{"compound": "a-Si3N4 slab terminated by NH2 (4.3 nm⁻²) and NH (4.3 nm⁻²)", "system": "reaction N-H* + SiH4 → N-SiH3* + H2, 1.16 nm² cell", "method": "HSE06-D3(BJ)//r2SCAN+rVV10", "remark": "r2SCAN+rVV10 missed its lab check on barriers; its edge-sharing tetrahedra may be unusually reactive; one patch of a glass that a learned potential made; the saddle may be that of another motion; the slab has a lower form", "activation barrier relative to the adsorbed state [eV]": 1.46, "E_TS relative to the separated reactants [eV]": 0.98}
{"compound": "Si(100)-(2×1):H with one H per dimer atom", "system": "etch step (*Si)2(*SiH)SiF + HF(g) → (*Si)(*SiH)SiF2 + *SiH (HF breaking the Si-Si back bond; biaxially strained by -2%), 1.14 nm² cell", "method": "rev-vdW-DF2//r2SCAN+rVV10", "remark": "r2SCAN+rVV10 missed its lab check on barriers", "E_a (from the adsorbed state) [eV]": 1.52, "TS energy relative to isolated reactants [eV]": 1.17, "activation energy of the reverse reaction [eV]": 1.84}
{"compound": "(0001) face of alpha-quartz SiO2 bearing 9.7 fluorine atoms per square nanometer", "system": "etch step (*O)SiF3 + HF(g) → *OH + SiF4(g) (HF breaking the last Si-O back bond; once the site has reacted with 1 HF), 1.44 nm² cell", "method": "r2SCAN+rVV10", "remark": "this method missed its lab check on barriers", "E_a (from the adsorbed state) [eV]": 1.08, "TS energy relative to isolated reactants [eV]": 0.76, "reverse activation energy relative to the adsorbed products [eV]": 1.32}
{"compound": "H-passivated Si(001)-2×1", "system": "reaction GaCH3(g) + H* → GaH(CH3)* (insertion in a surface bond) at a surface Ge atom next to Si, 2.36 nm² cell", "method": "RPBE//r2SCAN+rVV10", "remark": "not checked against measurements", "activation energy E_a measured from the adsorbed state [eV]": 0.73, "TS energy relative to isolated reactants [eV]": 0.70, "reverse barrier height [eV]": 1.47}